Computed values

Formula  Space group  Case  measured  Functional  Remark  Result
monoclinic HfO2  P21/c  N substituting for O (4-fold site), 6.25% N  -  PBEsol  -  total spin moment per cell 0.999 μ_B; largest atomic spin magnetic moment 0.411 μ_B
Bi3SbTe6  Pm  sheet, 2 layers  -  HSE06@PBE  -  IP 5.01 eV
SiO2  P-1  point defect Bi_Si (site 1 of 2), 1 in 12  undoped SiO2 (quartz, P3121): band gap = 9.0 eV (approximate)  HSE06@PBE  -  calculated largest Eg near the Fermi energy 4.256 eV; calculated HOMO-LUMO gap 1.571 eV; total spin moment per cell 1 μ_B; largest atomic spin magnetic moment 0.161 μ_B
PtSnSe4  P2/m  -  -  r2SCAN+rVV10  -  volume 23.8 A^3/atom
TaMoS4  P-6m2  point defect v_Mo (q = 0), 24-atom cell  -  rev-vdW-DF2  -  average outward relaxation of the first-neighbor shell around the defect 0.045 angstrom; maximum change in position of a host atom 0.060 angstrom
AlBNP  P-6m2  under +1.5% of biaxial strain in the (0001) plane (on the ordered crystal's own axes)  -  r2SCAN+rVV10  -  calculated largest Eg near the Fermi energy 0.724 eV; calculated HOMO-LUMO gap 0.724 eV
(111) cubic PtK2Br6 surface  Fm-3m  6.1 Å film  -  r2SCAN  -  surface energy 0.08 J m-2
Al6GaYN8  Pm  point defect v_N (q = 0) (site 7 of 8), 32-atom cell  -  PBEsol  -  calculated largest Eg near the Fermi energy 1.665 eV; calculated HOMO-LUMO gap 0.000 eV
Sn2BiNbO6  R3  sheet, 2 layers  -  MS2  doubtful  conduction band minimum below the vacuum level 3.28 eV
Mg4SeTe3  P3m1  (11-20) surface, 6.8 Å film  -  MACE-MPA-0+D3(BJ) (machine-learned potential)  -  surface energy 0.47 J m-2
LiO4I  I4_1/a  -  -  PBEsol+D3  doubtful: it relaxed to a cell whose proportions differ from the given one's by over 8%  calculated Eg (direct) 1.069 eV
Cu5SbAsO10  P1  -  -  MACE-MPA-0 (machine-learned potential)  -  E_f -0.92 eV atom⁻¹
body-centered tetragonal In  -  -  density = 7.31 g/cm³ (A6, 298 K)  PBE  -  D_calc 6.934 g/cm^3; average distance from each atom to its closest neighbor 3.361 angstrom
ordered Al0.125Ga0.875Te0.25Se0.25S0.5  -  isolated sheet  -  RPBE  doubtful  conduction band minimum below the vacuum level 3.54 eV
ordered ScIn0.5Al0.5O3  R3  point defect Si_Al, 1 in 4  -  r2SCAN+rVV10  doubtful  total spin moment per cell 0.407 μ_B; largest atomic spin magnetic moment 0.013 μ_B
C54-TiSi2  -  point defect Mo_Ti, 1 in 12  -  r2SCAN  doubtful: it includes the strain energy of another functional's geometry  substitution energy E_sub 0.18 eV